Calculated properties

formula & space group & system & functional & calculated E$_{gap}$ [eV] \\
\hline
InF$_3$ & R$\bar{3}$c, #167 & at the lattice parameters of IrF$_3$ & HSE06@PBE & 6.61 \\